DFT results

Crystal & Symmetry & Method & Remark & Result & experimental value \\
\hline
LaSF(001) [P4/nmm] on InP(110) [F-43m] & - & r²SCAN+rVV10 with HSE06 band edges & - & valence offset (film less substrate) -1.68 eV; conduction offset (film less substrate) -0.713 eV & - \\
Fe–Si(110) interface & - & r²SCAN with HSE06 band edges & - & electron barrier 0.469 eV; hole barrier 0.650 eV & Fe on Si: Schottky barrier for electrons = 0.65 eV (300 K, n-type) \\
Sb2Te(0001) [P-3m1] on top of TiGe2(010) [Fddd] & - & r²SCAN+rVV10 & - & work of separation 0.778 J/m²; shortest distance across 2.78 Å; contact potential -0.146 eV & - \\
K3OI(110) [Pm-3m] on Mg3Nb6O11(11-20) [P-3m1] & - & r²SCAN+rVV10 with HSE06 band edges & - & valence offset (film less substrate) -2.32 eV; conduction offset (film less substrate) -1.15 eV & - \\
Si/Si1−xGex (x = 0.8125) on a (110) Si0.75Ge0.25 substrate & - & HSE06 + SOC & - & electron barrier from the first layer into the second 0.302 eV; hole barrier from the first layer into the second -0.753 eV; computed first layer's gap 1.05 eV; computed second layer's gap 0.601 eV & - \\
tetragonal CuGeAs2 & I-42d & r2SCAN meta-GGA & - & bulk modulus 76 GPa & - \\
Ca2V2O7(101) [P-1] on top of CaMoO4(112) [I41/a] & - & r²SCAN+rVV10 & - & work of separation 0.734 J/m²; shortest distance across 2.34 Å; interface dipole -0.948 eV & - \\
Pm-3m Sr3BiN(110) on Fm-3m KCl(110), fit 2 & - & r²SCAN+rVV10 & - & work of separation 0.522 J/m²; shortest distance across 2.90 Å; interface dipole 0.399 eV & - \\
PaAs(100) [Fm-3m] contact on SnSe(010) [Cmcm] & - & r²SCAN+rVV10 with HSE06 band edges & this method failed a lab check: a barrier's change between two metals on one substrate & electron barrier -0.245 eV; hole barrier 0.735 eV & - \\
Sb2Te(0001) [P-3m1] on top of CaHCl(001) [P4/nmm] & - & r²SCAN+rVV10 & this method failed a lab check: work of separation & work of separation 0.229 J/m² & - \\
MgAl2Se4/GaSe vdW heterojunction & - & r²SCAN+rVV10 with HSE06 band edges & - & electron barrier from the lower sheet into the upper 0.0765 eV & - \\
Ti(10-10) [P63/mmc] on top of DyH2(111) [Fm-3m] & - & r²SCAN+rVV10 & - & work of separation 2.30 J/m²; shortest distance across 1.90 Å; contact potential 0.878 eV & - \\